DFT results

We ran PW91 on monoclinic YSc4AlN6 (Pm) (remark: doubtful: it includes the strain energy of another functional's geometry) and found that its ΔH_mix relative to YSc5N6 (P2/m) and YAl5N6 (P2/m) is 51.94 meV atom⁻¹.
When monoclinic YSc2Al3N6 (P2/m) is calculated with PBE (remark: doubtful: the cell and its end members may not have kept one structure), the ΔH_mix relative to YSc5N6 (P2/m) and YAl5N6 (P2/m) is 146.2 meV atom⁻¹.